First-principles data

Compound, Space group, Case, Theory, Remark, EA [eV]
MgZnTe2, -, "(110)-oriented slab, about 11 Å thick, with S for the outermost Te", DFT-r2SCAN, -, 3.53
Zr3VSe8, R-3m, "isolated sheet, 1 layer", HSE06+D3(BJ), doubtful, 5.51
Ag2GeS2Se, Cmc21, "(110) surface, 18.0 Å film", vdW-DF3-opt2, -, 5.02
ThP2S6, P42/m, "(1 0 1)-oriented surface, 11.3 Å film", DFT-r2SCAN, -, 4.25
Rb4IrO4, I4/m, "(1 0 0)-oriented surface, 12.2 Å film", HISS, not the ground state, 0.94
CoCl3, -, isolated sheet, DFT-PBEsol, -, 5.26
HfZrSn2S8, I-4m2, "(1 0 0)-oriented surface, 4.2 Å film", SCAN+rVV10, -, 4.32
RaMg2S3, Immm, "(0 1 0)-oriented surface, 10.4 Å film", DFT-HSE06, -, 2.18
pyrite-type SiN2, -, "(0 0 1)-oriented surface, 11.1 Å film", HSEsol, -, 1.95
YSc2InN4, Imma, "(1 1 0)-oriented surface, 9.2 Å film", DFT-HSE06, -, 1.96
GeS, -, "Cu-on-Ge substitution in a sheet, 1 in 16", HISS, doubtful, 6.29
W2TiVO8, Imm2, "(100) surface, 10.1 Å film", DFT-HSE06, doubtful, 4.01
HfS2, Fd-3m, "(0 0 1)-oriented surface, 5.1 Å film", DFT (LDA), -, 4.77
InAl2NP2, Imm2, "(1 0 0)-oriented surface, 9.4 Å film", DFT-r2SCAN, -, 3.94
YSeO3F, P21/m, "(0 1 0)-oriented surface, 7.0 Å film", DFT-r2SCAN, -, 2.20
In2TeMoO8, Cmmm, "(0 1 0)-oriented surface, 6.9 Å film", mBEEF, -, 4.89
Sr2FeNbO6, P21/c, "(0 1 0)-oriented surface, 8.3 Å film", DFT-HSE06, not the ground state, 3.72
Cs2LaAgI6, -, "(10-10)-oriented slab, about 7 Å thick, with Cl for the outermost I", DFT-HSE06, -, 1.91
In4AlP3Sb2, I-4m2, "(1 0 0)-oriented surface, 6.4 Å film", DFT-HSE06, -, 4.46
K3VO4, I-42m, "(1 0 0)-oriented surface, 8.3 Å film", r2SCAN+rVV10, -, 2.03
RbMnVBr6, P312, "(11-20)-oriented surface, 10.0 Å film", DFT-r2SCAN, -, 5.87
ZrP2O6F2, -, isolated sheet, DFT-r2SCAN, -, 3.44
NbOBr2, P-1, "isolated sheet, 1 layer", DFT-r2SCAN, -, 4.85
CsZnInP2, C2/m, "(1 1 0)-oriented surface, 11.9 Å film", DFT-r2SCAN, -, 2.23